MACE-MPA-0 (machine-learned potential) gives Cd2ZnSe2Te in Cm, #8 a volume per atom of 30.2 Å3/atom.
HSE06 predicts that Cu2ZnSiSSe3 in Cm, #8 has a volume per atom of 20.6 Å3/atom.
r2SCAN gives TiCu3O4 in Cm, #8 a volume per atom of 12.4 Å3/atom.
r2SCAN gives BaSr3Rh4Co4Sn8 in I4mm, #107 a volume per atom of 21.4 Å3/atom.